DFT results

LaO4Sr in #12
functional: DFT-HSE06
theoretical Eg: 0.00 eV

BrCs2N3 (100) in #127, 12.5 Å film
functional: WC
remark: doubtful: it includes the strain energy of another functional's geometry
surface energy: 0.13 J/m²

B3Mo2Sc2 in #2
functional: DFT-PBEsol
average DOS within approximately ±0.4 eV of the Fermi level: 0.493 states/eV per atom

Cd3K2P4Sn in #1, Cd(K)⁰ (6-fold site), 30-atom cell
functional: DFT-HSE06
theoretical energy of the lowest unoccupied state relative to the highest occupied state: 0.000 eV